Calculated properties

At the r²SCAN with HSE06 band edges level, Cu on Dy's site in Dy2O3 (Ia-3) (on the 8a site with 6 O neighbours at a mean 2.28 Å, in the growth that favours it most, with chemical potentials relative to the elements of -0.51 eV for Cu and -7.83 eV for Dy) (remark: the guest's 4f shell is frozen; not checked against measurements) shows a formation energy with Fermi level in mid gap of 1.69 eV.
At the rev-vdW-DF2 with HSE06 band edges level, Ce on Ga's site in GaAl3P4 (P-43m) (an ordered alloy, with the pure elements as reservoirs) (remark: not converged with the cell's size; not checked against measurements) shows a formation energy with Fermi level in mid gap of 0.84 eV and a most stable charge with Fermi level in mid gap of 0.00 e.
At the rev-vdW-DF2 with HSE06 band edges level, $\mathrm{Ru_{i}}$ in Mg$_3$CdTe$_4$ (P$\bar{4}$3m) (ordered alloy, chemical potentials referenced to the elemental phases) (remark: a lower state may be missing; not checked against measurements) shows a formation energy with Fermi level in mid gap of 3.60 eV and a most stable charge with Fermi level in mid gap of 1 e.
At the hybrid DFT (HSE06) level, $\mathrm{Se_{O}}$ in α-Ga$_2$O$_3$ (R$\bar{3}$c) (μ$_i$ = μ$_i$(pure element) for every species) (remark: not checked against measurements) shows a formation energy with Fermi level in mid gap of 6.09 eV, a most stable charge with Fermi level in mid gap of 0.00 e, a formation energy with Fermi level at valence band top (charge +5) of -3.76 eV, a formation energy with Fermi level at valence band top (charge +4) of -2.40 eV and a formation energy with Fermi level at valence band top (charge 0) of 6.09 eV.
At the r²SCAN+rVV10 with HSE06 band edges level, $\mathrm{B_{i}}$ in BiSbTe$_3$ (P2/m) (ordered alloy, chemical potentials referenced to the elemental phases) (remark: an unsure finite-size correction; a lower state may be missing; not checked against measurements) shows a formation energy with Fermi level in mid gap of 2.17 eV and a most stable charge with Fermi level in mid gap of 1 e.
According to r²SCAN with HSE06 band edges, $\mathrm{Pd_{Al}}$ in Ga$_3$AlP$_4$ (P$\bar{4}$3m) (ordered alloy, at the chemical-potential limit that minimizes the defect formation energy, μ_Pd = -0.74 eV and μ_Al = -1.12 eV referenced to the elements) (remark: not checked against measurements) has a formation energy with Fermi level in mid gap of 2.08 eV.
At the r²SCAN with HSE06 band edges level, $\mathrm{Li_{i}}$ in InAlP$_2$ (P$\bar{4}$m2) (μ$_i$ = μ$_i$(pure element) for every species) (remark: a lower state may be missing; not checked against measurements) shows a formation energy with Fermi level in mid gap of -0.54 eV and a most stable charge with Fermi level in mid gap of 1 e.
At the r²SCAN with HSE06 band edges level, $\mathrm{Li_{Mg}}$ in MgZn$_7$Se$_8$ (F$\bar{4}$3m) (ordered alloy, chemical potentials referenced to the elemental phases) (remark: not checked against measurements) shows a formation energy with Fermi level in mid gap of 0.77 eV and a most stable charge with Fermi level in mid gap of -1 e.
At the r²SCAN with HSE06 band edges level, $\mathrm{Cu_{In}}$ in InAl$_3$P$_4$ (P$\bar{4}$3m) (ordered alloy, chemical potentials referenced to the elemental phases) (remark: not checked against measurements) shows a formation energy with Fermi level in mid gap of 1.94 eV and a most stable charge with Fermi level in mid gap of -1 e.
At the hybrid DFT (HSE06) level, lead-site erbium in macedonite (PbTiO3) (using elemental reference phases for the atomic chemical potentials) (remark: the guest's 4f shell is frozen; not checked against measurements) shows a formation energy with Fermi level in mid gap of -6.11 eV, a most stable charge with Fermi level in mid gap of 1 e, a formation energy with Fermi level at valence band top (charge +1) of -7.67 eV and a formation energy with Fermi level at valence band top (charge 0) of -4.81 eV.
According to hybrid DFT (HSE06), K on Al's site in Ga7AlAs8 (F-43m) (an ordered alloy, with the pure elements as reservoirs) (remark: not checked against measurements) has a formation energy with Fermi level in mid gap of 3.90 eV, a most stable charge with Fermi level in mid gap of -1 e, a formation energy with Fermi level at valence band top (charge -1) of 4.64 eV and a formation energy with Fermi level at valence band top (charge -2) of 5.46 eV.
At the r²SCAN with HSE06 band edges level, $\mathrm{Sc_{Ge}}$ in rutile GeO$_2$ (P4$_2$/mnm) (μ$_i$ = μ$_i$(pure element) for every species) (remark: not checked against measurements) shows a formation energy with Fermi level in mid gap of -3.42 eV and a most stable charge with Fermi level in mid gap of -1 e.